Simulation summary

Y5BTe4 (I4) | r2SCAN+rVV10 | bare Drude plasma energy 3.27 eV | minimum unscreened plasma energy over polarizations 3.02 eV | ħω of the lowest plasmon 1.13 eV | transparency bandwidth above the plasmon resonance 0.00 eV | solar absorptance at zero transmittance 65 % | luminous transmittance T_lum for a 10 nm thin film 54 %